Simulation summary

With r2SCAN, we obtain for Ra$_{3}$Si$_{6}$O$_{12}$N$_{2}$ (P$\bar{3}$) a theoretical VBM–CBM gap of 5.0 eV.
Calculations on Mg$_{3}$Sb$_{2}$ (C2/m) with HSE06 yield a theoretical VBM–CBM gap of 0.8 eV. Experiment gives Mg3Sb2 (P-3m1) a band gap of 0.82 eV (0 K).
With HSE06, we obtain for Na2CaTiO4 (I-42m) a theoretical VBM–CBM gap of 5.3 eV.
With HSE06, we obtain for CoMoO₃(SeO₃)·H₂O (#2) a theoretical VBM–CBM gap of 3.4 eV.
Calculations on Cs2NbBrCl6 (P-1) with HSE06 yield a theoretical VBM–CBM gap of 1.5 eV.
Calculations on Ni$_{4}$CoFeS$_{8}$ (F$\bar{4}$3m) with r2SCAN yield a theoretical VBM–CBM gap of 0.0 eV.
With HSE06, we obtain for Ba$_{5}$Hf$_{4}$S$_{13}$ (I4/mmm) a theoretical VBM–CBM gap of 1.4 eV.
Calculations on RaWF$_{6}$ (C2/m) with r2SCAN+U yield a theoretical VBM–CBM gap of 2.4 eV.